## non-crystalline In-Zn oxide of metal composition In:Zn = 1:5, O atom (bonded to 4 Zn; 3.44 Å from the defect) at interstitial H (charge +1; as a hydroxyl; nearest metals Zn at 2.4 Å, Zn at 2.4 Å, Zn at 2.5 Å, Zn at 2.6 Å and Zn at 2.7 Å)
r2SCAN meta-GGA results
remark: not checked against measurements; a learned potential made the glass; includes a lasting rearrangement of the glass; without the cell's charged background, about 0.2 eV higher per unit of positive charge; with the core hole its sign may differ
initial-state O 1s binding energy relative to the average for oxygen in the defect-free film: -0.04 eV
initial-state O 1s core-level binding energy shift relative to the same atom in the defect-free structure: -0.13 eV

## non-crystalline In-Zn oxide of metal composition In:Zn = 1:2, O atom (bonded to 1 In and 2 Zn; 3.42 Å from the defect) at an O vacancy holding two H (charge 0; as two H on metals; the missing O was bonded to 2 In and 2 Zn; nearest metals In at 2.1 Å, Zn at 2.2 Å, Zn at 2.4 Å, In at 2.8 Å and Zn at 3.0 Å)
r2SCAN meta-GGA results
remark: not checked against measurements; a learned potential made the glass; includes a lasting rearrangement of the glass; with the core hole its sign may differ
initial-state O 1s binding energy relative to the average for oxygen in the defect-free film: -0.34 eV
initial-state O 1s core-level binding energy shift relative to the same atom in the defect-free structure: 0.06 eV